Si: the Si(001) surface with 4 Ge added, structure 601036
functional: PBEsol
relative energy (starting structure = 0): -0.59 eV